Calculated properties

[rev-vdW-DF2] solid Sc(thd)3, disordered molecular crystal modeled as ordered, space group C2/c, 4 formula units in the primitive cell (remark: this method missed its lab check on differences between like compounds; probably too high, as the crystal has no thermal expansion or disorder): entropy of sublimation at 298 K and 1 bar = 299 J/(mol K)
[ωB97X-D3(BJ)] the gas-phase oxidative addition Rh(EtCp) + CH3OH → RhH(CH3O)(EtCp): interatomic distance of the former O–H bond in the product = 2.46 angstrom, MBO of the broken O–H bond in the product = 0.02, length of the new rhodium–oxygen bond in the reaction product = 1.90 angstrom, Rh-O Mayer BO (bond formed, product) = 0.76, length of the new rhodium–hydrogen bond in the reaction product = 1.56 angstrom, Rh-H Mayer BO (bond formed, product) = 0.92
[r2SCAN+rVV10] AlMe2(OiPr) adsorbed on GaN(0001), with OH on three in four of the top Ga atoms and H2O on the rest, coverage 0.95 per nm², reacted: AlC5H14O (with H from the surface, on O) (remark: not checked against measurements; the slab has an unscreened polarization field; counts from the monomer, though the vapour can be largely dimers; the surface is metastable, as it has a lower form; other products may be lower): reactive adsorption energy relative to the gas-phase molecule (negative = exothermic) = -2.26 eV
[HSE06-D3(BJ)//r2SCAN+rVV10] (110)-oriented silicon in which every top surface atom carries one H atom, etch step (*Si)(*SiH)2SiF + HF(g) + NH3(g) → (*SiH)2SiF2 + *SiH + NH3(g) (HF breaking the Si-Si back bond, with NH3 as the proton's relay), A_cell = 1.25 nm² (remark: r2SCAN+rVV10 missed its lab check on barriers; the saddle may be that of another motion): reaction barrier measured from the adsorbed initial state = 1.25 eV, TS energy relative to isolated reactants = 0.32 eV, E_a,rev (from adsorbed products) = 1.30 eV, effective barrier (largest energy rise from an earlier to a later state along the pathway, including desorption) = 1.25 eV
[PBE0-D3(BJ)/SMD//B3LYP-D4] the aqueous cleavage of the Ge-Ge bond of GeH(GeH3)(OH)-GeH3 (a cluster model of germanium) by water (helped by H3PO4), 3 further explicit waters, etchant at 1 mol/L, direct path with no adduct (remark: this method missed its lab check; in ωB97M-V/SMD it lies below a neighboring minimum, so is no barrier from that side): ΔG‡(TS2, H transfer) measured from the separated reactants at 25 °C = 132.8 kJ mol⁻¹
[rev-vdW-DF2//r2SCAN+rVV10] surface-fluorinated α-Al₂O₃(0001), 10.2 F nm⁻², reaction Al* + PEt3(g) → Al(PEt3)* at a top Al atom (originally bonded to 3 F and 3 O), for a reconstructed variant of the surface, lateral cell area 1.37 nm² (remark: not checked against measurements; the surface has many rebuilt forms, and lower ones may exist): energy of reaction for ligand uptake = -2.07 eV
[RPBE//r2SCAN+rVV10] fluorinated (110) surface of rutile SnO₂ bearing 9.3 F atoms per nm², reaction Sn* + F* + Hdmae(g) → Sn(dmae)* + HF(g) (dmae = 2-dimethylaminoethoxide) at a top Sn atom (originally bonded to 5 O and 1 F), 1.29 nm² slab cell (remark: not checked against measurements; a ligand is more a radical than an anion; a state may be metastable; its electronic state is in doubt; sensitive to the slab's thickness): energy of reaction for ligand uptake = -0.40 eV
[r2SCAN+rVV10] polar orthorhombic (Pca21) HfO2 with Sr on 3.12% of the cation sites and Nb on 6.25% of the cation sites, stress-free, one quasi-random Hf29Nb2SrO64 cell, lowest unconstrained path found for polarization reversal in 32 formula units (remark: not checked against measurements): activation barrier for ferroelectric switching = 56.8 meV per formula unit
[optB88-vdW//rev-vdW-DF2] elementary step HCOOH* → CHOH* + O* on Rh(111) precovered with 1.3 cyclopentadienyl groups per nm², slab cell with a surface area of 1.57 nm² (remark: not checked against measurements): reaction energy with each species adsorbed separately = 0.17 eV
[r²SCAN] cubic nickel monoaluminide (#221), Y in solid solution, rich limits from the elemental reference phases or the onset of spontaneous vacancy formation, neglecting secondary compound phases (remark: this method missed its lab check): Q (V_Al mechanism, equilibrium, Ni-rich, from the most stable site) = 2.58 eV, Al-rich equilibrium activation enthalpy of diffusion via V_Al, with its most stable site as the zero of energy = 3.64 eV
[PBEsol ΔSCF on r2SCAN+rVV10 geometries] F-covered AlN(0001) (3 F per 4 topmost Al), C atom (bonded to 3 H and In; C-In 2.11 Å) of intact adsorbed InMe3, surface coverage 1.00 nm⁻² (remark: its lab check passed, but had no case like this; the slab has an unscreened polarization field; partly dissociated, with a bond stretched by over 18%; the slab's own field lowers the top's lines by roughly 0.55 eV against the substrate's; at best metastable, as a reacted form is lower; a bond of the surface opens): C 1s BE (vs. E_vac of the adsorbate-free surface, one-point calibration to experiment) = 290.75 eV
[LAK on r2SCAN geometries] amorphous In-Ga mixed oxide with a molar In-to-Ga ratio of 1:5, O atom (bonded to 2 Ga; 2.84 Å from the defect) at an O vacancy holding two H (charge 0; as two H on metals; the missing O was bonded to 1 In and 2 Ga; nearest metals Ga at 1.6 Å, Ga at 2.1 Å, In at 2.4 Å, Ga at 3.2 Å and Ga at 3.6 Å) (remark: such values missed their lab check; a learned potential made the glass): ¹⁷O C_Q = -4.50 MHz
[rev-vdW-DF2] Sn_Cu at the θ-CuAl₂(001) (Al-terminated)/bilayer-graphene coincidence interface, one solute atom per 1.08 nm², matched at 3:20 surface cells, rotated by 15°, graphene strained by 3.5% and -0.4% (remark: the same calculation in r2SCAN missed its lab check; an idealized interface, with no sites tried inside the graphene): Rice-Wang strengthening energy per solute atom (positive = strengthening, negative = embrittling), solute remaining on the CuAl₂ surface = -0.28 eV
[r²SCAN] AlN:Ca,Sn (25 and 25 cat%, respectively), layered hexagonal structure with the layers fixed flat, stress-free, Al₂₄Ca₁₂Sn₁₂N₄₈ SQS supercell, one configuration (remark: not checked against measurements): energy above the wurtzite phase = 215.7 meV per formula unit
[HSE06 band edges on the r2SCAN+rVV10 line-up] PbZr₀.₅Ti₀.₅O₃(001) thin-film capacitor (polar tetragonal P4mm phase) with O-terminated IrO₂(101) electrodes at zero bias (short circuit), 11 cation planes thick, ending in (Zr,Ti)O2, ordered alloy, rutile IrO2 strained to fit the film, abrupt single-domain model (remark: this method missed its lab check; the electrode is strained by up to 5.9%; an electrode reconstructed): n-type Schottky barrier with polarisation pointing away from the interface = 2.28 eV, conduction-band offset from the electrode Fermi level (P toward the interface) = 1.13 eV, hole barrier Φ_h at the interface with negative bound polarization charge = 1.25 eV, Φ_p (P pointing toward the interface) = 2.40 eV
[r2SCAN+rVV10] bromine-passivated silicon (001) surface with 2×1 periodicity, neutral Al atom on Si's site, in-plane supercell area 2.36 nm²: average bond length between Al in the outermost atomic layer and its host neighbors = 2.51 angstrom, average aluminum–host bond length (aluminum in the second atomic layer) = 2.45 angstrom, mean Al–host bond distance at a third-layer site between the dimer rows = 2.44 angstrom, ⟨d(Al–host)⟩, layer 3, under a dimer row = 2.43 angstrom, mean Al–host bond length in the fourth atomic layer (between the dimer rows) = 2.44 angstrom, mean Al–host bond length at a layer-4 site under a dimer row = 2.41 angstrom
[r2SCAN with half a core hole] non-crystalline In–Ga–Zn oxide with [In]:[Ga]:[Zn] = 2:3:1, O atom (neighbours Ga at 1.80 Å (which has 5 O), In at 2.04 Å (6 O), Zn at 2.13 Å (6 O)), quenched structure 1, no defects, broadening of 1 eV, energy axis shifted so the ZnO peak matches experiment (remark: not checked against measurements; a learned potential made the glass): absolute height of the 1st of 4 peaks in the oxygen K-edge absorption spectrum = 1.02 Mb, O K-edge XAS intensity at the top of peak 2 of 4 (as a cross section) = 0.98 Mb, O K-edge XANES peak cross-section (peak 3 of 4) = 0.93 Mb, O K-edge XAS peak cross-section (peak 4 of 4) = 0.48 Mb
[PBEsol] β-Si₃N₄(0001) covered with NH₂ (6.0 nm⁻²) and NH (6.0 nm⁻²), band of the wag of NH2 bonded to Si (one mode per cell) at the reacting site before the step N-Hf(NH2)(NMe2)2* + NH3 → N-Hf(NH2)2(NMe2)* + HNMe2 (earlier: Hf(NMe2)4 binds at N-H and loses NMe2 as HNMe2, then NH3 replaces the grafted group's NMe2 with NH2, releasing HNMe2), 1.5 nm² per periodic cell (remark: such values missed their lab check in r2SCAN+rVV10; less sure, as it couples to atoms that were held): vibrational frequency in the harmonic approximation = 741 cm⁻¹
[DD-RSH-CAM] YAG (Y3Al5O12) (Ia-3d), Li on Y's site (remark: a further charge may be stable): highest stable defect charge state = 1 e, lowest stable charge state q = -2 e
[r²SCAN] 4H-SiC (P63mc), Se on C's site, 4H polytype, charge +2, on the C site with 4 Si at 1.89 Å, atom: C with 4 Si at 1.84 to 1.90 Å, 3.2 Å from the defect: C Bader charge q (ground state) = -2.72 e, shift in the QTAIM atomic charge of C from its value in the defect-free crystal = 0.01 e
[LAK on r2SCAN geometries] underdense amorphous InGaZnO₄ of density 5.53 g/cm³, Zn atom (bonded to 5 O; 3.52 Å from the defect) at an O vacancy holding one H (charge -1; as H on metal; the missing O was bonded to 1 Ga and 2 Zn; nearest metals Zn at 1.2 Å, Zn at 1.8 Å, Ga at 1.9 Å, Zn at 3.3 Å and Ga at 3.8 Å) (remark: such values missed their lab check; a learned potential made the glass; it may ionize in a larger cell; metals trap two of the electrons, and in HSE06 such forms are almost never as stable as charge +1): ⁶⁷Zn NQCC (C_Q) = 8.4 MHz
[r²SCAN] β-Ga2O3 (C2/m), S on O's site next to a vacancy of O, on the O site with 3 Ga neighbours at a mean 1.91 Å and the O site with 3 Ga neighbours at a mean 1.91 Å, net spin 1 μB at charge +1 and 0 μB at charge 0, in a metastable form at charge 0 (remark: one charge is never the lowest (negative U); the host also self-traps holes; from an extrapolated curve; such barriers missed their lab check, and real ones can be far lower): classical activation energy for hole capture at charge 0, from the CC diagram = 0.10 eV
[PBEsol] La,W-codoped polar orthorhombic ZrO₂ (Pca2₁) with 12.5% La and 6.25% W on the cation sites, zero stress, single Zr₂₆La₄W₂O₆₄ SQS, single domain, axis 1 ∥ long axis, axis 3 ∥ P (fluorite reference) (remark: not checked against measurements): piezoelectric strain constant d33 = -4.3 pm/V, piezoelectric strain constant d31 = -4.9 pm/V, piezoelectric strain constant d32 = -0.4 pm/V, piezoelectric strain constant d15 = -3.1 pm/V, piezoelectric strain constant d24 = 10.5 pm/V, effective piezoelectric coefficient d33,f of a clamped film along c = -5.93 pm/V
[r2SCAN on HSE06 geometries] quartz (silica) (#154), S(O)-Sn(Si) associate, charge -1, spin 1/2, about C1 symmetry, nucleus: O with 2 Si at 1.60 to 1.62 Å, 4.34 Å from the atom with the most spin (remark: in a test radical the isotropic part was over 25% off the all-electron value): isotropic hyperfine parameter a for ¹⁷O = -6.44 MHz, ¹⁷O anisotropic hfi parameter (A∥ − a)/2 = -1.42 MHz